We ran DFT-PBEsol on Ti₅Te in Cmmm, #65 (at 8 GPa) and found that its distance from Ti to its farthest first-shell neighbor is 3.065 angstrom and its ΔV/V is -6.062 %.